{"formula": "CoMnP", "sg": "P-62m, no. 189", "xc": "revPBE", "remark": "doubtful: the average over energy may be far from the value at the Fermi level itself, and can even change the other way", "mean density of states in a window of roughly ±0.4 eV centred on EF [states/eV per atom]": 0.641, "DOS spin polarization near EF [%]": -28.67}
{"formula": "TaBaS3", "sg": "P6_3/mmc, no. 194", "case": "Ta-site Nb (Nb_Ta), 25% Nb", "xc": "GGA-PBE", "remark": "doubtful", "mean density of states in a window of roughly ±0.4 eV centred on EF [states/eV per atom]": 0.278}
{"formula": "AlV2O4", "sg": "I4_1/amd, no. 141", "case": "vanadium-site Mo (Mo_V), 1 in 8", "xc": "GGA-PBE", "mean density of states in a window of roughly ±0.4 eV centred on EF [states/eV per atom]": 0.345, "DOS spin polarization near EF [%]": 2.62, "total magnetization of the cell [μB]": 0.661, "highest spin moment of any atom [μB]": 1.749}
{"formula": "WTiCN", "sg": "P3m1, no. 156", "case": "Ti-site Zr (Zr_Ti), 25% Zr", "xc": "r²SCAN", "mean density of states in a window of roughly ±0.4 eV centred on EF [states/eV per atom]": 0.166, "DOS spin polarization near EF [%]": -10.24, "highest spin moment of any atom [μB]": 0.800}
{"formula": "Ta2Nb4CN2", "sg": "C2", "case": "Pb substituting for Nb (site 1 of 2), 25% Pb", "xc": "WC", "mean density of states in a window of roughly ±0.4 eV centred on EF [states/eV per atom]": 0.474}
{"formula": "TaGe2", "sg": "P6222", "xc": "r2SCAN+rVV10", "mean density of states in a window of roughly ±0.4 eV centred on EF [states/eV per atom]": 0.305}
{"formula": "HfTaNbC3", "sg": "P3m1", "case": "neutral C vacancy (next to 3 Hf and 3 Ta), 24-atom cell", "xc": "LDA", "mean density of states in a window of roughly ±0.4 eV centred on EF [states/eV per atom]": 0.316}
{"formula": "Hf4N3", "sg": "Fmmm", "xc": "GGA-PBE", "mean density of states in a window of roughly ±0.4 eV centred on EF [states/eV per atom]": 0.450}